At the DFT-PBEsol level, the band of the C-C stretch of CH3 bonded to C (one mode per cell) at the reacting site after the step O-SiMe3* + AlMe2(OiPr) → O-AlMe(OiPr)* + SiMe4 (earlier: SiMe3(NMe2) binds at O-H and loses NMe2 as HNMe2) on alpha-cristobalite SiO$_{2}$ (101) surface carrying 4.9 × 10¹⁴ single silanols/cm² (A$_{cell}$ = 1.6 nm²) (remark: not checked against measurements; the product may have lower forms; rough, from few k-points) shows an absolute IR intensity A per cell (E ∥ surface, both directions summed) of 73 km/mol.
At the DFT-r2SCAN level, the S–vacancy complex (S$_{N}$–V$_{Al}$) in wurtzite AlN in No. 186 (total spin moment of 1 μB in the -1 charge state and 0 μB in the -2 charge state) (remark: such values missed their lab check) shows an E$_{rel}$ (q = -1, from the q = -2 geometry) of 0.55 eV, a HR factor, q = -1, starting at the q = -2 geometry of 8.4, an effective vibrational energy ħΩ of the charge -1 state along the -1/-2 configuration coordinate of 52 meV, an E$_{rel}$ (q = -2, from the q = -1 geometry) of 0.75 eV, a HR factor, q = -2, starting at the q = -1 geometry of 11 and an effective vibrational energy ħΩ of the charge -2 state along the -1/-2 configuration coordinate of 59 meV.
According to DFT-r2SCAN, transport of a substitutional W atom with an accompanying vacancy on the Ni sublattice along the Σ3 (112)[1$\bar{1}$0] symmetric tilt grain boundary of CsCl-prototype NiAl (remark: not checked against measurements; a lower path may exist) has an E$_{m}$ along [1$\bar{1}$0] of 2.83 eV.
At the HISS + one-dimensional multiphonon theory with HSE06 coupling level, Zn-site Cr in sphalerite (ZnS) (total spin moment of 3 μB in the +1 charge state and 4 μB in the 0 charge state) (remark: such values missed their lab check badly, and real capture can be far faster) shows a σ$_{p}$ (direct multiphonon, 300 K, q = 0) of 2.7e-15 cm².
According to HSE06 ΔSCF, an O atom (bonded to 2 Si at 1.60 to 1.64 Å with an angle of 145°; 3.2 Å from the defect's centre; 0.8 Å into the amorphous SiO2 from the interface) at a Si dangling bond (backed by two Si and one Ge, a model of the Pb1 centre) (charge -1; 0.7 Å into the Si0.5Ge0.5 from the interface) in a stack of SiO$_{2}$/Si$_{0.5}$Ge$_{0.5}$(001) stack with the Si$_{0.5}$Ge$_{0.5}$ coherently strained to silicon (remark: atoms' shifts narrowly missed their lab check; one small model of the interface; the alloy is an ordered stand-in) has an O 1s binding energy shift relative to the average inside the defect-free amorphous SiO$_{2}$ of -1.37 eV.
According to r2SCAN+rVV10//rev-vdW-DF2, fluorine adatom on Si-terminated TaSi$_{2}$(10$\bar{1}$2) bearing 15.7 preadsorbed Si atoms per square nanometre (lateral cell area: 1.53 nm²) (remark: the same calculation in rev-vdW-DF2 missed its lab check on clean surfaces; the layer has a lower arrangement that the search missed; the layer is metastable) has an adsorbate binding energy (negative = attractive) of -5.49 eV.
According to r2SCAN on HSE06 geometries, the Mn–P complex (Mn$_{Ga}$–P$_{N}$) in wurtzite GaN (charge +1, spin 3/2, about Cs symmetry, nucleus: Ga with 3 N at 1.92 to 1.93 Å and 1 P at 2.25 Å, 3.72 Å from the atom with the most spin, mean of 2 alike) has a ⁶⁹Ga quadrupolar coupling constant C$_{Q}$ of 10.7 MHz and a Voronoi atomic spin population ρ of 0.012 electrons.
According to PBEsol (partly with r2SCAN force constants) + T-matrix and Boltzmann transport, Ga-site Mn in monoclinic Ga$_{2}$O$_{3}$ (1×10²⁰ cm⁻³ neutral defects on octahedrally coordinated Ga sites, 4 unpaired spins each) (remark: the same calculation in r2SCAN missed its lab check; leaves out scattering by the defect's spin or reorientation; the longest shear waves are probably too slow) has a mean phonon scattering rate at 1 THz due solely to defect-induced IFC changes of 0.29 ns⁻¹.
At the DFT-r2SCAN level, the Al–vacancy complex (Al$_{Hf}$–V$_{O}$) in monoclinic HfO$_{2}$ (3-fold Hf-coordinated O site, mean distance 2.08 Å, total magnetic moment 1 μB for q = +2 and 0 μB for q = +1, metastable configuration for q = +1) (remark: one charge would lose its carrier to a band) shows a ΔQ (+2/+1) of 4.27 amu^½ Å and a largest single-atom relaxation between charge states +2 and +1 of 0.40 Å.
At the DFT-HSE06 level, interstitial H in amorphous In-Mg oxide (In:Mg = 5:1) (mean over sites) (remark: a learned potential made the glass; probably too shallow; leaves out levels buried in the valence band, so may be too shallow) shows an occupied KS level of H measured from the conduction-band minimum, q = -1 of -1.63 eV.
At the LAK on r2SCAN geometries level, an In atom (bonded to 6 O; 3.68 Å from the defect) at an O vacancy with one H 2.8 Å away (charge -1; as H on metal; the missing O was bonded to 4 In; the metals nearest to the vacant site are In at 1.8 Å, In at 2.1 Å, In at 2.1 Å, In at 2.6 Å and In at 3.7 Å) in a-In$_{2}$O$_{3}$ (remark: such values missed their lab check, which had only other elements; a learned potential made the glass; it may ionize in a larger cell; metals trap two of the electrons, and in HSE06 such forms are almost never as stable as charge +1) shows a ¹¹⁵In quadrupolar coupling constant C_Q of 289 MHz.
At the DFT-HSE06 level, O-vacancy defect near the interface of an amorphous Y$_{2}$O$_{3}$ film on amorphous SiO$_{2}$ (0.7 Å deep in the a-Y$_{2}$O$_{3}$ layer measured from interface 1, bonded to 1 Si and 3 Y) (remark: one site in one model) shows a net spin polarization N↑ − N↓ in charge state +1 of 1 Bohr magnetons, a d$_{min}$(Si-Y) across the vacancy, q = +1 of 3.06 Å and a max. Hirshfeld spin per atom (Si, q = +1) of 0.43 Bohr magnetons.
According to r2SCAN-D4/SMD//B3LYP-D4 with no outer waters, the reaction [Ir(H$_{2}$O)$_{6}$]³⁺ + C$_{3}$H$_{4}$N$_{2}$ ⇌ [Ir(C$_{3}$H$_{4}$N$_{2}$)(H$_{2}$O)$_{5}$]³⁺ + H$_{2}$O in aqueous solution (ligand, in any protonation state: imidazole) (remark: the same calculation in ωB97M-V/SMD missed its lab check; the method's mean absolute error on like measurements is 10.1 log units) has a binding constant expressed as log10 K at 25 °C of 15.7.
According to RPBE ΔSCF on r2SCAN+rVV10 geometries, a surface Ti atom (bonded to 3 N, and to N of the adsorbate; 0.7 Å above the adsorbate-free surface's top heavy atom) beside intact adsorbed NH2 on fully NH-covered TiN(111), with NH on the N sites that continue the bulk lattice (1.08 nm⁻² coverage) (remark: its lab check passed, but had no case like this; an idealized termination; at best metastable, as a reacted form is lower; a bond of the surface opens) has an E$_{B}$(Ti 2p3/2) − E$_{B}$(substrate Ti 2p3/2) of 0.71 eV.
At the DFT-r2SCAN level, Zn at the Σ5 (001) twist grain boundary in fcc Ir (one solute atom per 0.74 nm²) (remark: not checked against measurements) shows a surface binding energy of the solute relative to a substitutional site in bulk Ir, negative for binding, for the site inherited from the cleaved boundary of -0.83 eV.
At the r2SCAN molecular dynamics level, the recoil ejection of AlF from the surface of initially bare Al(100), then modified (added F: 3.1 per nm²) (kick along the outward normal to the group AlF as a whole with ligands that it shared with its neighbours, which has 7 Al-Al and 1 F-Al bonds to the surface and whose Al lies 3.82 Å below the highest atom, 1.27 nm² cell at 0 K, one trajectory after a recoil of 5.907 eV, the departing fragment being the kicked atoms with any ligands that hung on them, less any that have broken away) shows a maximum restoring force on the departing fragment of 2.60 eV/Å and a rise of the leaving fragment at the point of greatest force pulling it back of 1.01 Å.